Computed values

Crystal	Space group	Method	Remark	Computed absorption onset relative to the band gap [eV]	Direct absorption onset at α = 10 μm⁻¹ [eV]	Direct optical absorption coefficient α at λ = 589 nm [per μm]	Ideal solar cell efficiency for a 0.5 μm thick absorber with direct absorption only [%]
PrH2I	#166	r²SCAN+rVV10 shifted to the HSE06 gap	4f levels left out	0.28	2.69	0.00	7.9